First-principles data

the 180° domain wall on the (31-40) plane in wurtzite ZnS (an IDB* broken by a kink at every 3.5 cells, which steps forward by shifting these kinks along, with both directions across the polar axis strained by +2%) was studied in r²SCAN+rVV10 (remark: this method missed its lab check), where its expansion perpendicular to the domain wall equals 9 pm. Within r²SCAN+rVV10, the 180° domain wall on the (31-40) plane in wurtzite SiC (an IDB* broken by a kink at every 3.5 cells, which steps forward by shifting these kinks along, with both directions across the polar axis strained by -4%) (remark: this method missed its lab check) is found to have an expansion perpendicular to the domain wall of 2 pm. the 180° domain wall on the (11-20) plane in wurtzite BeO (armchair IDB, ε_11 = ε_22 = -4% (3 = polar axis)) was studied in r²SCAN+rVV10 (remark: this method missed its lab check), where its expansion perpendicular to the domain wall equals 2 pm. the 180° domain wall on (10-10) in wurtzite LiI (the zigzag inversion boundary IDB*) was studied in r²SCAN+rVV10 (remark: this method missed its lab check), where its expansion perpendicular to the domain wall equals 6 pm. the 180° domain wall on the (11-20) plane in wurtzite ZnO (armchair IDB, ε_11 = ε_22 = +5% (3 = polar axis)) was studied in r²SCAN+rVV10 (remark: this method missed its lab check), where its expansion perpendicular to the domain wall equals 4 pm. Within r²SCAN+rVV10, the 180° domain wall on the (21-30) plane in wurtzite GaN (an IDB* broken by a kink at every 2.5 cells, which steps forward by shifting these kinks along, with both directions across the polar axis strained by +1%) (remark: this method missed its lab check) is found to have an expansion perpendicular to the domain wall of 5 pm. Within r²SCAN+rVV10, the 180° domain wall on (31-40) in wurtzite CuI (an IDB* with a kink every 3½ cells, whose step moves those kinks) (remark: this method missed its lab check) is found to have an expansion perpendicular to the domain wall of -11 pm. the 180° domain wall on the (21-30) plane in wurtzite BN (an IDB* broken by a kink at every 2.5 cells, which steps forward by shifting these kinks along, with both directions across the polar axis strained by -2%) was studied in r²SCAN+rVV10 (remark: this method missed its lab check), where its expansion perpendicular to the domain wall equals 2 pm. Within r²SCAN+rVV10, the 180° domain wall on the (10-10) plane in wurtzite ZnSe (IDB* running along the zigzag direction) (remark: this method missed its lab check) is found to have an expansion perpendicular to the domain wall of 8 pm. Within r²SCAN+rVV10, the 180° domain wall on the (21-30) plane in wurtzite AlN (an IDB* broken by a kink at every 2.5 cells, which steps forward by shifting these kinks along, with both directions across the polar axis strained by -2%) (remark: this method missed its lab check) is found to have an expansion perpendicular to the domain wall of 3 pm.